DFT results

normal-density SiO2 continuous random network generated by bond switching, one triplet O2 molecule, one cell, at the bottleneck, ring composition Si7O7, d(center–nearest atom, pristine glass) = 2.44 Å, contact d_min(O···O) = 2.51 Å by PBE0-D3(BJ) on r²SCAN+rVV10 geometries (remark: the same calculation in r2SCAN+rVV10 missed its lab check on average over such films; the glass is a bond-switching model; the search can miss sites where the gas takes an electron or reacts) => barrier to permeation (highest point of the easiest path through the glass, relative to the free gas) 0.42 eV, barrier to diffusion (highest point of the easiest path through the glass, relative to the lowest site) 0.62 eV
porous OSG (SiCOH) with CH3/Si = 2/3 (Si27C18O45H54 cell), one H2 molecule, at the limiting aperture of a single model cell, centered 2.56 Å from the closest atom of the undeformed glass, with a nearest contact of 2.64 Å from diffusant H to network H by r²SCAN on r²SCAN+rVV10 geometries (remark: not checked against measurements; the glass is a bond-switching model) => barrier to permeation (highest point of the easiest path through the glass, relative to the free gas) 0.00 eV, barrier to diffusion (highest point of the easiest path through the glass, relative to the lowest site) 0.03 eV
BPSG oxide with atomic ratios B/Si = 3/14 and P/Si = 2/14 (simulation cell Si28B6P4O75), one N2 molecule, one cell's bottleneck, 7 Si/1 B/3 P/11 O ring, center 2.39 Å from nearest pristine-glass atom, min. contact 2.58 Å (N–O) by r²SCAN on r²SCAN+rVV10 geometries (remark: not checked against measurements; the glass is a bond-switching model) => barrier to permeation (highest point of the easiest path through the glass, relative to the free gas) 0.75 eV, barrier to diffusion (highest point of the easiest path through the glass, relative to the lowest site) 0.78 eV